DFT results

Crystal & Case & Functional & Remark & Result \\
\hline
Y–O bond cleavage by H₃PO₄ in the yttrium silicate cluster model Y(OH)₂(H₂O)-OSi(OH)₃ in aqueous solution & explicit solvation by 3 further H2O, 1 mol dm⁻³ etchant, mechanism in which the metal first coordinates the new ligand & r2SCAN-D4/SMD//B3LYP-D4 & this method missed its lab check; the change with temperature is unreliable; rough, as its top isn't a saddle; the metal has fewer neighbors than in many solids, so may react far more easily than its film; the metal may hold too few waters; ωB97M-V's barriers on metals are below measured ones; forms with a further bridge, which can be much lower, were left out & base-10 logarithm of the per-bond Eyring rate in s⁻¹ at 80 °C and an etchant concentration of 1 mol L⁻¹ 6.1; base-10 logarithm of the per-bond Eyring rate in s⁻¹ at 160 °C and an etchant concentration of 1 mol L⁻¹ 7.3 \\
aqueous cleavage of the Si-O bond of Si(OH)-O at a corner of the cube Si8O12, whose other corners bear H (a cluster model of SiO2) by water & in neat water with 3 additional explicit waters, associative route & PBE0-D3(BJ)/SMD//B3LYP-D4 & this method missed its lab check; the change with temperature is unreliable & log10 of the reaction rate per bond in 1/s from the Eyring equation for pure water at 80 °C -3.1; log10 of the reaction rate per bond in 1/s from the Eyring equation for pure water at 160 °C -1.9 \\
HF₂⁻ attack on a Si(OSiH₃)₃-OH cluster representing SiO₂ with Si–O bond rupture in aqueous medium & 1 M etchant, 3 more waters treated explicitly, associative channel & LC-ωPBE-D3(BJ)/SMD//B3LYP-D4 & this method missed its lab check; the change with temperature is unreliable & base-10 logarithm of the per-bond Eyring rate in s⁻¹ at 80 °C and an etchant concentration of 1 mol L⁻¹ 2.6 \\
aqueous reaction Si(OH)₃-NH₂ + OH⁻ (Si–N scission, SiN_x cluster model) & no further explicit waters, etchant at 1 mol/L, associative path & DLPNO-CCSD(T)/CBS//B3LYP-D4 plus ωB97M-V/SMD solvation & this method missed its lab check; the change with temperature is unreliable; with so few waters the separated reactants lie too high, so the etchant seems too reactive; ωB97M-V's Si-N barriers are far below those from measured etch rates & base-10 logarithm of the per-bond Eyring rate in s⁻¹ at 80 °C and an etchant concentration of 1 mol L⁻¹ -0.8 \\
the aqueous cleavage of the Si-Si bond of SiH(SiH3)(OH)-SiH3 (a cluster model of silicon) by HF & 3 further explicit waters, etchant at 1 mol/L, associative path & PBE0-D3(BJ)/SMD//B3LYP-D4 & this method missed its lab check; the change with temperature is unreliable & base-10 logarithm of the per-bond Eyring rate in s⁻¹ at 80 °C and an etchant concentration of 1 mol L⁻¹ -1.7 \\
aqueous cleavage of the Si-Si bond of SiH(OH)-SiH2 in the ring SiH(OH)(SiH2)4 (a cluster model of amorphous silicon) by OH⁻ & with 3 extra water molecules treated explicitly, 1 mol L⁻¹ etchant, direct pathway involving no adduct & r2SCAN-D4/SMD//B3LYP-D4 & this method missed its lab check; the change with temperature is unreliable; a lower path may exist & base-10 logarithm of the per-bond Eyring rate in s⁻¹ at 80 °C and an etchant concentration of 1 mol L⁻¹ 1.7 \\
GeH(SiH₃)₂-H + H2O (aqueous Ge-H cleavage, SiGe cluster model) & direct pathway with no adduct intermediate, in pure water, 3 extra water molecules treated explicitly & PBE0-D3(BJ)/SMD//B3LYP-D4 & this method missed its lab check; the change with temperature is unreliable; ωB97M-V's barriers for Ge and SiGe are far above those from measured etch rates & log10 of the reaction rate per bond in 1/s from the Eyring equation for pure water at 80 °C -14.7; log10 of the reaction rate per bond in 1/s from the Eyring equation for pure water at 160 °C -11.2 \\
H₃PO₄-assisted hydrolysis of the Si–N bond in the silicon nitride cluster model Si(NHSiH₃)(OH)₂-NHSiH₃ in aqueous solution & 1 M etchant, 3 more waters treated explicitly, associative channel & ωB97M-V/C-PCM//B3LYP-D4 & this method missed its lab check; the change with temperature is unreliable; ωB97M-V's Si-N barriers are far below those from measured etch rates & base-10 logarithm of the per-bond Eyring rate in s⁻¹ at 80 °C and an etchant concentration of 1 mol L⁻¹ 2.8; base-10 logarithm of the per-bond Eyring rate in s⁻¹ at 160 °C and an etchant concentration of 1 mol L⁻¹ 2.6 \\
Si-Si cleavage by aqueous HF/HCl in silicon modeled as the SiH₂(SiH₃)-SiH₃ cluster & 1 M pre-complexed etchant, +3 explicit H2O, direct reaction, no adduct formed & ωB97M-V/C-PCM//B3LYP-D4 & this method missed its lab check; the change with temperature is unreliable & base-10 logarithm of the per-bond Eyring rate in s⁻¹ at 80 °C and a pre-associated etchant concentration of 1 mol L⁻¹ -10.1 \\
OH⁻ attack on a Ga(OH)₂(H₂O)-NH₂ cluster representing GaN with Ga–N bond rupture in aqueous medium & hydrolytic pathway, 1 M etchant, 3 added explicit waters & LC-ωPBE-D3(BJ)/SMD//B3LYP-D4 & this method missed its lab check; the change with temperature is unreliable; the metal has fewer neighbors than in many solids, so may react far more easily than its film; the metal may hold too few waters; ωB97M-V's barriers on metals are below measured ones & base-10 logarithm of the per-bond Eyring rate in s⁻¹ at 80 °C and an etchant concentration of 1 mol L⁻¹ 9.7 \\
HF-mediated Si–O bond scission in the SiO₂ model cluster SiF₃-OSi(OH)₂F in water & 1 M etchant, 3 more waters treated explicitly, associative channel & r2SCAN-D4/SMD//B3LYP-D4 & this method missed its lab check; the change with temperature is unreliable & base-10 logarithm of the per-bond Eyring rate in s⁻¹ at 80 °C and an etchant concentration of 1 mol L⁻¹ 8.9 \\
silicon nitride wet-etch step in which aqueous H₃O⁺ breaks the Si-N bond of the model cluster Si(NH₂)₂F-NHSiH₃ by acid hydrolysis & no further explicit waters, etchant at 1 mol/L, associative path & LC-ωPBE-D3(BJ)/SMD//B3LYP-D4 & this method missed its lab check; the change with temperature is unreliable; probably overstates the barrier, as another protonated group would leave first; a lower path may exist; with so few waters the separated reactants lie too high, so the etchant seems too reactive; ωB97M-V's Si-N barriers are far below those from measured etch rates & base-10 logarithm of the per-bond Eyring rate in s⁻¹ at 80 °C and an etchant concentration of 1 mol L⁻¹ -6.5; base-10 logarithm of the per-bond Eyring rate in s⁻¹ at 160 °C and an etchant concentration of 1 mol L⁻¹ -2.9 \\
Si-O cleavage by aqueous HO₂⁻ (O-O bond preserved) in a Si(OSiH₃)₂F-OSiH₃ cluster representing SiO₂ & 1 M etchant, 3 more waters treated explicitly, associative channel & LC-ωPBE-D3(BJ)/SMD//B3LYP-D4 & this method missed its lab check; the change with temperature is unreliable & base-10 logarithm of the per-bond Eyring rate in s⁻¹ at 80 °C and an etchant concentration of 1 mol L⁻¹ 2.5 \\
Si–O scission in SiGe oxide by F⁻(aq) (cluster model: SiF₃-OGe(OH)₃) & 1 M etchant, 3 more waters treated explicitly, associative channel & LC-ωPBE-D3(BJ)/SMD//B3LYP-D4 & this method missed its lab check; the change with temperature is unreliable & base-10 logarithm of the per-bond Eyring rate in s⁻¹ at 80 °C and an etchant concentration of 1 mol L⁻¹ 7.2 \\
Si-O hydrolysis aided by F⁻ (aqueous, SiO₂ modeled as the cluster Si(OH)₃-OSi(OH)₃) & 1 M etchant, 3 more waters treated explicitly, associative channel & LC-ωPBE-D3(BJ)/SMD//B3LYP-D4 & this method missed its lab check; the change with temperature is unreliable & base-10 logarithm of the per-bond Eyring rate in s⁻¹ at 80 °C and an etchant concentration of 1 mol L⁻¹ 1.7 \\
HF-mediated Ge–Sn bond scission in the GeSn model cluster GeH₃-SnH₃ in water & with 3 extra water molecules treated explicitly, 1 mol L⁻¹ etchant, direct pathway involving no adduct & PBE0-D3(BJ)/SMD//B3LYP-D4 & this method missed its lab check; the change with temperature is unreliable & base-10 logarithm of the per-bond Eyring rate in s⁻¹ at 80 °C and an etchant concentration of 1 mol L⁻¹ -9.4 \\
hydrolysis of the Si–O bond in the SiO₂ cluster model Si(OSiH₃)₂F-OSiH₃ by H2O in aqueous solution & in neat water with 3 additional explicit waters, associative route & LC-ωPBE-D3(BJ)/SMD//B3LYP-D4 & this method missed its lab check; the change with temperature is unreliable & log10 of the reaction rate per bond in 1/s from the Eyring equation for pure water at 80 °C 2.1; log10 of the reaction rate per bond in 1/s from the Eyring equation for pure water at 160 °C 2.2 \\
the aqueous cleavage of the Si-Br bond of SiH3-Br by OH⁻ & 3 further explicit waters, etchant at 1 mol/L, direct path with no adduct & ωB97M-V/C-PCM//B3LYP-D4 & this method missed its lab check; the change with temperature is unreliable; rough, as its top isn't a saddle & base-10 logarithm of the per-bond Eyring rate in s⁻¹ at 80 °C and an etchant concentration of 1 mol L⁻¹ 6.8 \\
oxidative attack of H₂O₂ on the Ge–Si bond of the Ge(OH)₂F–SiH₃ cluster model of SiGe in water & stepwise oxidative pathway, 1 M etchant, 3 added explicit waters & r2SCAN-D4/SMD//B3LYP-D4 & this method missed its lab check; the change with temperature is unreliable; ωB97M-V's barriers for Ge and SiGe are far above those from measured etch rates & base-10 logarithm of the per-bond Eyring rate in s⁻¹ at 80 °C and an etchant concentration of 1 mol L⁻¹ 6.1 \\
HF₂⁻ attack on a Ge(SiH₃)₂(OH)-SiH₃ cluster representing SiGe with Ge–Si bond rupture in aqueous medium & with 3 extra water molecules treated explicitly, 1 mol L⁻¹ etchant, direct pathway involving no adduct & r2SCAN-D4/SMD//B3LYP-D4 & this method missed its lab check; the change with temperature is unreliable; a structure keeps a stray imaginary mode; ωB97M-V's barriers for Ge and SiGe are far above those from measured etch rates & base-10 logarithm of the per-bond Eyring rate in s⁻¹ at 80 °C and an etchant concentration of 1 mol L⁻¹ -9.8 \\
aqueous cleavage of the Si-O bond of Si(OH)3-OH by OH⁻ & 1 M etchant, 3 more waters treated explicitly, associative channel & LC-ωPBE-D3(BJ)/SMD//B3LYP-D4 & this method missed its lab check; the change with temperature is unreliable & base-10 logarithm of the per-bond Eyring rate in s⁻¹ at 80 °C and an etchant concentration of 1 mol L⁻¹ 4.0 \\
OH⁻ attack on a Si(OH)₃-OSiH₃ cluster representing SiO₂ with Si–O bond rupture in aqueous medium & 1 further explicit water, etchant at 1 mol/L, associative path & LC-ωPBE-D3(BJ)/SMD//B3LYP-D4 & this method missed its lab check; the change with temperature is unreliable; with so few waters the separated reactants lie too high, so the etchant seems too reactive & base-10 logarithm of the per-bond Eyring rate in s⁻¹ at 80 °C and an etchant concentration of 1 mol L⁻¹ 5.0 \\
the aqueous cleavage of the Si-O bond of Si(OSiH3)3-OH (a cluster model of SiO2) by H3PO4 with H3O⁺ & 3 further explicit waters, etchant at 1 mol/L, its parts already together, associative path & r2SCAN-D4/SMD//B3LYP-D4 & this method missed its lab check; the change with temperature is unreliable & base-10 logarithm of the per-bond Eyring rate in s⁻¹ at 80 °C and a pre-associated etchant concentration of 1 mol L⁻¹ 2.6; base-10 logarithm of the per-bond Eyring rate in s⁻¹ at 160 °C and a pre-associated etchant concentration of 1 mol L⁻¹ 2.5 \\
cleavage of the Ga–N bond by aqueous F⁻ in the Ga(OH)₂(H₂O)-NHGa(OH)₂(H₂O) cluster model of GaN & explicit solvation by 3 further H2O, 1 mol dm⁻³ etchant, mechanism in which the metal first coordinates the new ligand & LC-ωPBE-D3(BJ)/SMD//B3LYP-D4 & this method missed its lab check; the change with temperature is unreliable; the metal has fewer neighbors than in many solids, so may react far more easily than its film; the metal may hold too few waters; ωB97M-V's barriers on metals are below measured ones; forms with a further bridge, which can be much lower, were left out & base-10 logarithm of the per-bond Eyring rate in s⁻¹ at 80 °C and an etchant concentration of 1 mol L⁻¹ 3.8 \\
H₃PO₄-mediated Y–O bond scission in the Y₂O₃ model cluster YCl₂(H₂O)-OY(OH)₂(H₂O) in water & explicit solvation by 3 further H2O, 1 mol dm⁻³ etchant, mechanism in which the metal first coordinates the new ligand & PBE0-D3(BJ)/SMD//B3LYP-D4 & this method missed its lab check; the change with temperature is unreliable; the metal has fewer neighbors than in many solids, so may react far more easily than its film; the metal may hold too few waters; ωB97M-V's barriers on metals are below measured ones; forms with a further bridge, which can be much lower, were left out & base-10 logarithm of the per-bond Eyring rate in s⁻¹ at 80 °C and an etchant concentration of 1 mol L⁻¹ 6.6; base-10 logarithm of the per-bond Eyring rate in s⁻¹ at 160 °C and an etchant concentration of 1 mol L⁻¹ 7.8 \\
wet-etch step in which aqueous HF breaks the Si-H bond of Si(OSiH₃)₃-H (cluster model for native oxide on silicon) & 1 M etchant, 3 more waters treated explicitly, associative channel & r2SCAN-D4/SMD//B3LYP-D4 & this method missed its lab check; the change with temperature is unreliable & base-10 logarithm of the per-bond Eyring rate in s⁻¹ at 80 °C and an etchant concentration of 1 mol L⁻¹ 1.8 \\
aqueous-phase oxidation of the silicon–hydrogen bond in SiH₂F-H by peroxyacetic acid & stepwise oxidative pathway, 1 M etchant, 3 added explicit waters & LC-ωPBE-D3(BJ)/SMD//B3LYP-D4 & this method missed its lab check; the change with temperature is unreliable & base-10 logarithm of the per-bond Eyring rate in s⁻¹ at 80 °C and an etchant concentration of 1 mol L⁻¹ -3.6 \\
aqueous-phase reaction in which HO₂⁻ oxidizes the Ge-Ge bond of the germanium model cluster GeH(GeH₃)(OH)-GeH₃ & single-step oxidation in 1 M etchant, 3 extra water molecules treated explicitly & r2SCAN-D4/SMD//B3LYP-D4 & this method missed its lab check; the change with temperature is unreliable; ωB97M-V's barriers for Ge and SiGe are far above those from measured etch rates & base-10 logarithm of the per-bond Eyring rate in s⁻¹ at 80 °C and an etchant concentration of 1 mol L⁻¹ 5.3 \\
the aqueous oxidation of the Ge-Si bond of GeH(SiH3)2-SiH3 (a cluster model of SiGe) by peracetic acid & 3 further explicit waters, etchant at 1 mol/L, one-step oxidation & ωB97M-V/C-PCM//B3LYP-D4 & this method missed its lab check; the change with temperature is unreliable; ωB97M-V's barriers for Ge and SiGe are far above those from measured etch rates & base-10 logarithm of the per-bond Eyring rate in s⁻¹ at 80 °C and an etchant concentration of 1 mol L⁻¹ -8.0 \\
hydrolysis of the In–N bond in the InN cluster model In(OH)₂(H₂O)-NHIn(OH)₂(H₂O) by H2O in aqueous solution & hydrolysis in pure water, 3 additional explicit water molecules & LC-ωPBE-D3(BJ)/SMD//B3LYP-D4 & this method missed its lab check; the change with temperature is unreliable; the metal has fewer neighbors than in many solids, so may react far more easily than its film; the metal may hold too few waters; ωB97M-V's barriers on metals are below measured ones; forms with a further bridge, which can be much lower, were left out & log10 of the reaction rate per bond in 1/s from the Eyring equation for pure water at 80 °C 3.8; log10 of the reaction rate per bond in 1/s from the Eyring equation for pure water at 160 °C 5.5 \\
the aqueous cleavage of the Si-O bond of SiH(OH)2-OSiH3 (a cluster model of hydrogen silsesquioxane) by OH⁻ & 3 further explicit waters, etchant at 1 mol/L, associative path & PBE0-D3(BJ)/SMD//B3LYP-D4 & this method missed its lab check; the change with temperature is unreliable & base-10 logarithm of the per-bond Eyring rate in s⁻¹ at 80 °C and an etchant concentration of 1 mol L⁻¹ 4.5 \\
the aqueous cleavage of the Si-H bond of Si(OSiH3)(SiH3)(OH)-H (a cluster model of silicon with oxygen) by OH⁻ & 3 further explicit waters, etchant at 1 mol/L, associative path & LC-ωPBE-D3(BJ)/SMD//B3LYP-D4 & this method missed its lab check; the change with temperature is unreliable & base-10 logarithm of the per-bond Eyring rate in s⁻¹ at 80 °C and an etchant concentration of 1 mol L⁻¹ 5.6 \\